We ran HSE06 on O_i in amorphous InGaZnO4 generated with a cooling rate of 3 K/ps (at a site where it rests at charge 0 as a peroxide ion, with O bonded to Ga at 2.04 Å, Zn at 2.13 Å, In at 2.27 Å, and O bonded to In at 2.16 Å, In at 2.20 Å) (remark: a learned potential made the glass; not checked against measurements, and a related check on crystals missed; one site in one model; includes a lasting rearrangement of the glass) and found that its transition level above valence band (0/-2) is 1.74 eV. When an Y dopant on a Hf site in hafnon (hafnium silicate) is calculated with DD-RSH-CAM (remark: a lower state may be missing; a charge may not be stable; this method missed its lab check), the transition level above valence band (0/-1) is 1.50 eV and the transition level below conduction band (0/-1) is 7.37 eV. We ran HSE06 on a La monovacancy next to a N dopant on an O site in hexagonal lanthanum oxide (in its lowest form at each charge) (remark: not checked against measurements) and found that its transition level above valence band (+2/+1) is 2.39 eV, its pressure coefficient of the transition level's height above the valence band (+2/+1) is -29 meV/GPa and its pressure coefficient of the transition level's depth below the conduction band (+2/+1) is 34 meV/GPa. We ran DD-PBE0 on r2SCAN geometries on an extra Mo atom in amorphous Ga2O3 (mean over cells' lowest sites) (remark: not checked against measurements; a learned potential made the glass; charge or spin leaves the guest in some cells; an electronic state is unsure; this method may prefer other sites; a charge between them is left out, as it didn't stay on the guest) and found that its transition level above valence band (+3/0) is 4.12 eV.